First-principles data

Within GGA-PBEsol, Fe₂CoPdB₂ (space group Cm) is found to have an average distance from the Pd site to its 15 nearest neighbors of 2.539 Å.